First-principles data

Formula	Space group	Method	Result
Y10RhAl3	P63/mmc	r²SCAN	electrons per atom (filled shells, Y 4d) 2.0; band centre from the Fermi level (filled shells, Y 4d) -1.34 eV; electrons per atom (filled shells, Rh 4d) 8.4; band centre from the Fermi level (filled shells, Rh 4d) -2.95 eV; electrons per atom (filled shells, Al 3p) 2.4; band centre from the Fermi level (filled shells, Al 3p) -1.85 eV
Ba2InAlSe5	Cmc21	r2SCAN+rVV10	electrons per atom (filled shells, Ba 5p) 6.0; band centre from the valence band top (filled shells, Ba 5p) -12.09 eV; electrons per atom (filled shells, In 5s) 1.0; band centre from the valence band top (filled shells, In 5s) -5.40 eV; electrons per atom (filled shells, In 5p) 1.6; electrons per atom (filled shells, Al 3p) 1.7
Hf4BiAsP2	P-6m2	r²SCAN	electrons per atom (filled shells, As 4s) 1.5; band centre from the Fermi level (filled shells, As 4s) -11.54 eV; electrons per atom (filled shells, As 4p) 3.8; band centre from the Fermi level (filled shells, As 4p) -3.53 eV; electrons per atom (filled shells, P 3p) 3.7; band centre from the Fermi level (filled shells, P 3p) -4.59 eV
SbAsTeSe2	R3m	r2SCAN+rVV10	electrons per atom (filled shells, Te 5s) 1.9; band centre from the valence band top (filled shells, Te 5s) -11.35 eV; electrons per atom (filled shells, Te 5p) 4.0; band centre from the valence band top (filled shells, Te 5p) -3.01 eV; electrons per atom (filled shells, Se 4p) 4.4; band centre from the valence band top (filled shells, Se 4p) -3.10 eV
Ca₂Ir₅InB₂	P4/mbm	r²SCAN	electrons per atom (filled shells, B 2p) 2.6; band centre from the Fermi level (filled shells, B 2p) -4.73 eV
Bi₉Sb	Cm	r2SCAN+rVV10	electrons per atom (filled shells, Bi 6s) 1.9; band centre from the Fermi level (filled shells, Bi 6s) -10.91 eV; electrons per atom (filled shells, Bi 6p) 3.1; band centre from the Fermi level (filled shells, Bi 6p) -2.68 eV; electrons per atom (filled shells, Sb 5s) 1.8; band centre from the Fermi level (filled shells, Sb 5s) -9.12 eV
SrLuAuSe₃	P2₁/m	r2SCAN+rVV10	electrons per atom (filled shells, Lu 5d) 2.0; electrons per atom (filled shells, Lu 4f) 14; band centre from the valence band top (filled shells, Lu 4f) -5.06 eV; electrons per atom (filled shells, Au 5d) 9.7; band centre from the valence band top (filled shells, Au 5d) -4.20 eV; electrons per atom (filled shells, Se 4p) 4.9
CsTlAl₂Cl₈	R3̄	r2SCAN+rVV10	electrons per atom (filled shells, Cs 5p) 6.0; band centre from the valence band top (filled shells, Cs 5p) -5.91 eV; electrons per atom (filled shells, Tl 6s) 2.0; band centre from the valence band top (filled shells, Tl 6s) -2.40 eV; electrons per atom (filled shells, Tl 6p) 0.6; electrons per atom (filled shells, Al 3p) 1.5
Na₃ScAl₂Se₆	C2/m	r²SCAN	electrons per atom (filled shells, Sc 3d) 1.5; electrons per atom (filled shells, Al 3p) 1.7; electrons per atom (filled shells, Se 4p) 4.9; band centre from the valence band top (filled shells, Se 4p) -2.02 eV
Y₂As	Pnma	r2SCAN+rVV10	electrons per atom (filled shells, Y 4d) 2.1; band centre from the Fermi level (filled shells, Y 4d) -1.71 eV; electrons per atom (filled shells, As 4s) 1.5; band centre from the Fermi level (filled shells, As 4s) -11.14 eV; electrons per atom (filled shells, As 4p) 3.9; band centre from the Fermi level (filled shells, As 4p) -3.22 eV
RbPu3O9	P-1	r2SCAN+U	electrons per atom (filled shells, O 2p) 4.4; band centre from the Fermi level (filled shells, O 2p) -3.39 eV
WPd₅Cu₄	P4/mmm	r²SCAN	electrons per atom (filled shells, W 5d) 4.9; band centre from the Fermi level (filled shells, W 5d) -2.92 eV; electrons per atom (filled shells, Pd 4d) 9.4; band centre from the Fermi level (filled shells, Pd 4d) -2.96 eV; electrons per atom (filled shells, Cu 3d) 9.8; band centre from the Fermi level (filled shells, Cu 3d) -2.14 eV